| formula | system | theory | remark | solute segregation energy, referenced to a substitutional site in bulk Cu (negative values favour segregation) [eV] |
|---|---|---|---|---|
| ruthenium at a Σ = 27 (115)[1-10] symmetrical tilt boundary in an fcc copper bicrystal | replacing copper 2.6 Å from the grain-boundary plane, one solute atom for every 1.00 nm² | r²SCAN | this method missed its lab check | 0.04 |